Calculated properties

formula  symmetry  observed  functional  formation energy from the elements [eV per atom]
CuH  P6_3mc, #186  formation enthalpy = 5.1 kcal/mol, or 0.111 eV/atom (298 K)  r2SCAN  0.12
Li3ZnNCl2  R3m, #160  -  r2SCAN+D4  -1.32
Ca2BeSi2O7  P-42_1m, #113  -  r2SCAN  -3.24
Cd2P2O7  C2/m  -  r2SCAN  -2.12